| formula | system | theory | remark | ²⁵Mg isotropic hyperfine coupling constant [MHz] | anisotropic ²⁵Mg hyperfine coupling constant b (A∥ = a + 2b) [MHz] |
|---|---|---|---|---|---|
| periclase (magnesium oxide) | interstitial H complexed with N incorporated on the O sublattice, charge -1, spin 1/2, about Cs symmetry, nucleus: Mg with 1 H at 1.88 Å and 6 O at 2.08 to 2.19 Å, 1.88 Å from the atom with the most spin, mean of 2 alike | r²SCAN on HSE06 geometries | this charge is never the stable one; the isotropic part lacks core polarization | 2.18 | -0.65 |